r2SCAN meta-GGA run on hafnium titanium carbide Hf2TiC3 [P-3m1, trigonal] finished: pressure coefficient of the highest-frequency mode = 3.1 cm-1/GPa, Grüneisen constant of the highest-frequency vibration = 1.10, minimum mode Grüneisen parameter for frequencies at or above 50 cm-1 = 1.1, bulk modulus = 247 GPa
r2SCAN meta-GGA run on BaIn2(P2O7)2 [C2/c], at 600 K finished: force from third-order IFCs as % of that from second-order IFCs at classical thermal displacements = 18, 4ph percentage of the scattering rate of heat-carrying modes = 24, percentage of lattice thermal conductivity from wave-like tunnelling = 62
r2SCAN+rVV10 run on Ag1 Rb1 S2 Se1 Zr1 [P21/m, monoclinic] finished: root-mean-square displacement of Rb along one axis at 0 K = 0.053 angstrom, root-mean-square displacement of Ag along one axis at 0 K = 0.047 angstrom, root-mean-square displacement of Zr along one axis at 0 K = 0.040 angstrom, root-mean-square displacement of Se along one axis at 0 K = 0.045 angstrom, root-mean-square displacement of S along one axis at 0 K = 0.051 angstrom
r2SCAN+U and HSE06 run on Ba2MnSi2O7 [P-421m] finished: static ε_r = 8.4
r2SCAN+rVV10 run on C2H7GdO8S [P-1] finished: root-mean-square displacement of Gd along one axis at 0 K = 0.033 angstrom, root-mean-square displacement of H along one axis at 0 K = 0.153 angstrom, root-mean-square displacement of C along one axis at 0 K = 0.063 angstrom, root-mean-square displacement of O along one axis at 0 K = 0.064 angstrom, root-mean-square displacement of S along one axis at 0 K = 0.042 angstrom
r2SCAN + spin-orbit coupling run on SrAl4O7 [C2/c], electrons finished: thermopower S with 1e+18 carriers/cm³ at 600 K = -477 μV K⁻¹, thermopower S with 1e+19 carriers/cm³ at 600 K = -282 μV K⁻¹, thermopower S with 1e+20 carriers/cm³ at 600 K = -112 μV K⁻¹
r2SCAN meta-GGA run on Y4Ga2O9 [P21/c], at 300 K finished: κ_L = 2.8 W m⁻¹ K⁻¹, κ_L (isotopically pure) = 2.8 W m⁻¹ K⁻¹, lattice thermal conductivity κ_L for 100 nm grains = 2.0 W m⁻¹ K⁻¹, lattice heat diffusivity = 1.2 mm²/s, volumetric specific heat at constant volume = 2.34 MJ/(m³ K), heat-capacity-weighted anharmonic linewidth-to-frequency ratio in percent = 3.2
HSE06 + spin-orbit coupling run on Pt1 S1 Si1 [Pca21, orthorhombic], holes finished: maximum PF/τ at 300 K = 23 ×10¹⁰ W/(m K² s), maximum PF/τ at 600 K = 57 ×10¹⁰ W/(m K² s), maximum PF/τ at 900 K = 87 ×10¹⁰ W/(m K² s)